Simulation summary

r2SCAN+rVV10 run on CH4 adsorption on fluorinated monoclinic ZrO2(001), bridging F coverage 7.5 nm⁻², 0.93 intact molecules per nm² finished: shortest bond from adsorbate C to surface Zr = 3.10 Å, largest change in C-H bond length on adsorption = 0.006 Å